Calculated properties

Formula	Symmetry	Theory	Result
orthorhombic NiPtP	Pmn2$_1$, no. 31	r2SCAN meta-GGA	shortest Ni–P bond length 2.20 Å; shortest Pt–P bond length 2.35 Å
tetragonal TlBa$_2$CuO$_5$	P4/mmm, no. 123	r2SCAN meta-GGA	average Bader charge of Tl 1.42 e; average Bader charge of Ba 1.57 e; average Bader charge of Cu 1.21 e; average Bader charge of O -1.15 e
rhombohedral Cu$_2$CrTi$_3$(PO$_4$)$_6$	R3, no. 146	r2SCAN+U	magnetization 0.053 T; spin polarization at the Fermi level 100 %
monoclinic C$_{10}$H$_{14}$BrN$_3$O$_2$	Cc, no. 9	r2SCAN+rVV10 shifted to the HSE06 gap	photon energy hν at the 1 per micron onset of direct absorption 3.61 eV; calculated energy difference ΔE (absorption onset minus band gap) 0.05 eV; photon energy hν at the 10 per micron onset of direct absorption 3.68 eV; α$_{dir}$(589 nm) 0.00 per μm; ideal PCE at 0.5 μm absorber thickness (direct transitions only) 0.9 %
monoclinic RbAgFeBr$_5$	C2/c, no. 15	r2SCAN+U+rVV10	largest local spin moment inside an integration sphere 3.87 μB
monoclinic Ba$_5$Si$_4$	C2/m, no. 12	r2SCAN meta-GGA	solar absorptance of an opaque sample 58 %; T$_{lum}$ (film thickness 10 nm) 35 %; width of the hyperbolic region 0.00 eV; ⟨ε$_2$^inter⟩ (800–2500 nm) 15
monoclinic Ca$_8$CuN$_2$	C2/m, no. 12	r2SCAN meta-GGA	single-crystal elastic constant C44 11.6 GPa; single-crystal elastic constant C55 15.4 GPa; single-crystal elastic constant C66 8.6 GPa; single-crystal elastic constant C15 -0.5 GPa; single-crystal elastic constant C25 1.7 GPa; single-crystal elastic constant C35 -2.9 GPa
trigonal Ra$_3$Fe$_2$AmO$_9$	P-3m1, no. 164	HSE06 hybrid DFT	calculated E$_g$^dir 1.88 eV
orthorhombic BaY$_2$S$_4$	Pnma, no. 62	r2SCAN+rVV10	electron effective mass along the b axis 0.32 m_e; electron mass parallel to the c-axis 0.65 m_e; electron mass parallel to the a-axis 1.1 m_e
tetragonal ordered LaPt$_2$Ga$_{1.5}$Al$_{0.5}$	P-4m2, no. 115	r2SCAN meta-GGA	shortest Pt–Ga bond length 2.52 Å; shortest Pt–Al bond length 2.56 Å; shortest La–Pt bond length 3.29 Å
tetragonal BaRuAs	P4/nmm, no. 129	r2SCAN+rVV10	shortest Ru–As bond length 2.43 Å; shortest Ba–As bond length 3.35 Å
cubic TiNiZn$_2$	F-43m, no. 216	r2SCAN meta-GGA	bulk modulus 148 GPa
orthorhombic Mo$_2$CrSi	Ama2, no. 40	r2SCAN meta-GGA	shortest Mo–Cr bond length 2.36 Å; first-neighbor distance r(Mo–Mo) 2.43 Å; shortest Cr–Si bond length 2.61 Å
tetragonal NaEuCu$_2$F$_8$	I422, no. 97	r2SCAN+U	V$_{zz}$ at the Na nucleus 0.26 ×10²¹ V/m²; η$_Q$(Na) 0.00; magnitude of C$_Q$(Na) 0.655 MHz; highest Na NQR frequency 0.327 MHz; V$_{zz}$ at the Cu nucleus -16.9 ×10²¹ V/m²; η$_Q$(Cu) 0.05
Mg2FeRuAs2	C2/m	r2SCAN meta-GGA	formation enthalpy -0.37 eV per atom
rhombohedral CuCo$_3$S$_8$	R-3, no. 148	r2SCAN meta-GGA	orbital-resolved DOS at E$_F$ for Cu 3d (eV⁻¹ per Cu atom) 0.33; orbital-resolved DOS at E$_F$ for Co 3d (eV⁻¹ per Co atom) 0.51; orbital-resolved DOS at E$_F$ for S 3p (eV⁻¹ per S atom) 0.20
triclinic C$_{16}$H$_{24}$Br$_2$N$_4$O$_2$S$_2$	P-1, no. 2	r2SCAN+rVV10	m*$_h$ (6° off [10−1]) 2.1 m_e; m*$_h$ (6° off [101]) 3.0 m_e
tetragonal Al$_2$GeTe$_4$	I-4, no. 82	r2SCAN+rVV10	calculated E$_g$^dir 1.58 eV; calculated band gap with SOC 0.60 eV
tetragonal Ag$_{15}$In$_4$Sb	P4/mmm, no. 123	r2SCAN meta-GGA	antimony 5s occupation number per atom 1.8; centroid of the occupied Sb 5s PDOS (E$_F$ = 0) -9.39 eV; antimony 5p occupation number per atom 3.8; centroid of the occupied Sb 5p PDOS (E$_F$ = 0) -3.42 eV
cubic Cs$_2$TlInCl$_6$	Fm-3m, no. 225	r2SCAN+rVV10	formation enthalpy -1.82 eV per atom
rhombohedral ZnP$_2$N$_4$	R-3, no. 148	r2SCAN meta-GGA	E_above_hull 0.0 meV per atom; crystal binding energy relative to isolated atoms 4.48 eV per atom; volumetric mass density 4.12 g/cm3
Ba6As2NSe	P21/c	r2SCAN+rVV10	density of states at the Fermi energy 0.26 per eV per atom
trigonal CaSi(PO$_4$)$_2$	P-3, no. 147	r2SCAN meta-GGA	average Bader charge of Ca 1.71 e; average Bader charge of Si 3.38 e; average Bader charge of P 3.91 e; average Bader charge of O -1.61 e
tetragonal Zr$_2$Ru$_5$SiB$_2$	P4/mbm, no. 127	r2SCAN meta-GGA	optical dielectric constant (real part, 633 nm) 14; imaginary part of the dielectric constant at a wavelength of 633 nm 21